First-principles data

## Y<sub>3</sub>IrNi<sub>2</sub>Al<sub>3</sub> (P31m), neutral point defect V<sub>Al</sub>, 27-atom host supercell, chemical potentials taken from the elemental phases
r2SCAN meta-GGA results
formation energy: 2.15 eV

## ordered In<sub>0.2</sub>Al<sub>0.8</sub>As<sub>0.8</sub>Sb<sub>0.2</sub> (R3m), neutral point defect In<sub>i</sub>, 40-atom host supercell, chemical potentials taken from the elemental phases
DFT (PBEsol) results
formation energy: 2.70 eV

## In4Ga2P5As (Cm), neutral P vacancy (site 3 of 5), 36-atom cell, from the pure elements
DFT-LDA results
remark: doubtful: it includes the strain energy of another functional's geometry
formation energy: 2.43 eV

## RbNaPtF<sub>6</sub> (P312), neutral point defect Rb<sub>i</sub>, 27-atom host supercell, chemical potentials taken from the elemental phases
DFT-LDA results
remark: doubtful: it includes the strain energy of another functional's geometry
formation energy: -1.62 eV

## AgRhF<sub>4</sub> (P2<sub>1</sub>/c), neutral point defect Ag<sub>Rh</sub>, 24-atom host supercell, chemical potentials taken from the elemental phases
r2SCAN+D3(BJ)-ATM results
formation energy: 1.52 eV

## La<sub>2</sub>IrAgZn (P-1), neutral point defect Zn<sub>La</sub> (3-fold site), 30-atom host supercell, chemical potentials taken from the elemental phases
r2SCAN meta-GGA results
formation energy: 1.51 eV

## ordered Si<sub>0.5</sub>Ge<sub>0.375</sub>Sn<sub>0.125</sub> (Cmm2), neutral point defect V<sub>Sn</sub>, 32-atom host supercell, chemical potentials taken from the elemental phases
BEEF-vdW results
remark: doubtful: it includes the strain energy of another functional's geometry
formation energy: 2.09 eV

## Rh<sub>5</sub>Ge<sub>7</sub> (I4mm), neutral point defect V<sub>Ge</sub> (site 3 of 3), Ge-rich limit, 36-atom supercell
r2SCAN meta-GGA results
formation energy: 1.72 eV